DFT results

At the r²SCAN level, Dy2Mo3Si4 [P21/c] shows an absorption cross section per unit volume of a small sphere in water from 400 to 700 nm of 12 μm²/μm³ and an absorption cross section per unit volume of a small sphere in water from 700 to 1350 nm of 4.9 μm²/μm³. At the r²SCAN level, Ca2In6Pd [P-3m1, #164] shows an absorption cross section per unit volume of a small sphere in water from 400 to 700 nm of 18 μm²/μm³ and an absorption cross section per unit volume of a small sphere in water from 700 to 1350 nm of 3.2 μm²/μm³. At the r²SCAN level, HfMn4Sn [F-43m, #216] shows an absorption cross section per unit volume of a small sphere in water from 400 to 700 nm of 13 μm²/μm³ and an absorption cross section per unit volume of a small sphere in water from 700 to 1350 nm of 4.1 μm²/μm³. According to r²SCAN, TiIr6Zn5 [Immm] has an absorption cross section per unit volume of a small sphere in water from 400 to 700 nm of 12 μm²/μm³ and an absorption cross section per unit volume of a small sphere in water from 700 to 1350 nm of 7.1 μm²/μm³.